DFT results

| compound | symmetry | theory | DOS effective mass m_d* of the conduction band [m0] | N_c at 300 K [per cm³] | separation between the lowest conduction band and the next one of the same spin [eV] | m_h* [m0] | valence-band density-of-states effective mass [m0] | effective density of states at the valence band edge at 300 K [per cm³] |
|---|---|---|---|---|---|---|---|---|
| potassium manganese hafnium selenide (K₂MnHfSe₄) | P2/m, monoclinic | r2SCAN+rVV10 | 1.4 | 4.1e+19 | 0.43 | 1.5 | 3.4 | 1.6e+20 |